Sr2CaGa2P4 in P1, +1.5% uniaxial strain along [100] / DFT-r2SCAN / CBM effective mass 0.43 m0
C22F14 in C2/m, no. 12 / r²SCAN+rVV10 / CBM effective mass 1.28 m0
PbAgSeF in P4/nmm, no. 129, +1% (001) biaxial strain / r²SCAN+rVV10 / CBM effective mass 0.75 m0
H3CdSBr3 in P1, on the lattice of H3CdSI3 / rev-vdW-DF2 / CBM effective mass 0.39 m0